Computed values

amorphous SiO2 with 4.1 OH per nm², band of the rock of CH3 bonded to N (mixed with the rock of CH3 bonded to C; rock of CH2 bonded to C and N; the higher in wavenumber of 2 such; one mode per cell) at the reacting site after the step (O)2Hf(NEtMe)2* + H2O → (O)2Hf(NEtMe)(OH)* + HNEtMe (earlier: Hf(NEtMe)4 binds at O-H and loses NEtMe as HNEtMe, then the grafted group loses NEtMe as HNEtMe to another O-H), 1.5 nm² cell
functional: DFT-PBEsol
remark: such values missed their lab check in r2SCAN+rVV10; one small patch, and a learned potential made the glass; the product may have lower forms
harmonic wavenumber: 1189 cm-1

boron nitride in F4̄3m, S-on-N substitution paired with a H interstitial defect, charge 0, C3v symmetry, local vibrational mode: the highest of 2, mainly a stretch of B-H
functional: DFT (r2SCAN)
harmonic wavenumber: 2923 cm-1
harmonic frequency with the defect's H replaced by D: 2120 cm-1
harmonic frequency with ¹⁰B replacing one ¹¹B atom 1.14 Å from the defect's H: 2929 cm-1